First-principles data

[DFT (PBE)] ordered SrTi0.5Hf0.5O3 (space group No. 123), P = 4.5 GPa: lattice parameter a = 4.020 Å, unit cell dimension c = 7.974 Å, mass density = 6.412 g/cm3, mean nearest-neighbor separation = 2.132 Å, shortest Sr–neighbor distance in the first coordination shell = 2.764 Å, d_max from Sr to its first coordination shell = 2.899 Å
[PBE0@PBE] Li3 P1 S2 Se2 (space group No. 42) (remark: doubtful: the cell's symmetry or starting geometry may have kept it from a lower structure): theoretical E_g = 3.52 eV
[PBEsol0] wurtzite InN: theoretical E_g = 1.14 eV; vs lab value: band gap 0.7 eV (wurtzite, 298 K, approximate)
[optB86b-vdW+U] Fe1 O6 Pb2 Ta1 (space group No. 225), ferromagnetic: net magnetization = 0.50 Bohr magnetons per atom
[DFT (r2SCAN)] C2 Cd2 Fe3 Ni3 (space group No. 99): N(E) within ~0.2 eV of E_F = 0.720 states/eV per atom, spin polarization around the Fermi energy = -49.62 %, largest local spin magnetic moment μ_spin = 2.560 μ_B
[DFT-LDA] Zn2ZrTiO6 (space group C2/m), +2% biaxial strain in the (001) plane: theoretical direct band gap = 2.490 eV
[PBE+U] TaNb2VO10 (space group Pm), at 4.5 GPa: electron band mass = 1.08 m₀
[DFT (PBEsol)] C2 Si1 Ti1 (space group No. 160), in the unit cell of ZrSiC2: frequency of the lowest Γ-point optical mode (negative values denote imaginary frequencies) = 176.3 cm⁻¹
[GFN1-xTB (tight binding)] In3PAs2 (space group I-4m2): compression modulus = 57 GPa
[PET-MAD-S 1.6 (machine-learned potential)] Cl4 P4 W6 Y1 (space group No. 2), ε_[010] = -0.8%, uniaxial: energy difference ΔE with respect to the unstrained lattice = 0.508 meV/atom, tension-positive uniaxial stress = -1.088 GPa
[DFT (PBEsol)] Co4 Sc1 Ti1 (space group No. 216), in the unit cell of ScZrCo4: theoretical E_g = 0.00 eV
[DFT (PBEsol)] ordered AlP0.5Sb0.375As0.125 (space group No. 160), -3% biaxial strain parallel to (0001): atomic volume = 22.8 Å3/atom
[PBE+D3] hcp Au (space group P63/mmc), +1.6% biaxial strain in the (11-20) plane (remark: without LO-TO splitting): highest optical phonon frequency at Γ = 138 cm⁻¹
[PET-OMat-S (machine-learned potential)] ordered Sn0.25Si1.25Ge0.5C (space group No. 156), ε_[1-100] = -1%, uniaxial: atomic volume = 14.5 Å3/atom
[DFT (PBE)] Pb2HfTiO6 (space group P4/mmm), at 2.5 GPa: atomic volume = 13.3 Å3/atom
[DFT (r2SCAN)] Ga3 Pd1 Sr1 (space group No. 63), ε_[100] = +3%, uniaxial: lattice parameter a = 6.622 Å, cell length b = 10.36 Å, unit cell dimension c = 5.947 Å, mass density = 6.567 g/cm3, mean nearest-neighbor separation = 2.676 Å, shortest Pd–neighbor distance in the first coordination shell = 2.526 Å